Simulation summary

Within HSE06@PBE, a free-standing 2D crystal of arsenic(III) selenide (As2Se3) (biaxial strain ε∥ = +1.2%) is found to have an electron affinity χ of 4.4 eV.